First-principles data

We ran HSE06 on N_O in KTP-type rubidium titanyl phosphate (crystallographic site 4a located at 0.11, 0.81, 0.53) and found that its (+2/+3) defect level above the top of the valence band is 0.53 eV, its (+2/+3) defect level below the bottom of the conduction band is 4.26 eV, its (-1/0) defect level above the top of the valence band is 2.32 eV and its (-1/0) defect level below the bottom of the conduction band is 2.47 eV. We ran r2SCAN+rVV10 with HSE06 band edges on S on O's site in C4H4CaO6 (C2/c) (site 8f at 0.1 0.46 0.8) and found that its unpaired-spin count for q = +1 is 1 and its unpaired-spin count for q = 0 is 0.00. When an Ag(AsF₆)F(001) slab (Pnma, #62) (terminated by 2 F over F, As (out of AsF₂), F, 2 F (out of AsF₂) and F) is calculated with r²SCAN (remark: The electron affinity lies outside the usual range, so it may be wrong), the specific surface energy is 0.2 J/m2. We ran HSE06 on the (20-21) surface of Ge3SiO8 (P3221) (ending in O over 3 O, from the bulk band edges) and found that its ionisation energy is 10.5 eV.